Calculated properties

A niobium-on-silicon substitution in CdI2-type silicon disulfide (P-3m1) (sublattice concentration 1/9) was studied in PBEsol+SOC (remark: doubtful: the moment doesn't fit the electron count, so bands are partly filled on this k-mesh), where its net spin moment of the cell equals 0.772 μB, its largest spin moment on one atom equals 0.358 μB and its largest orbital moment on one atom, in size equals 0.019 μB.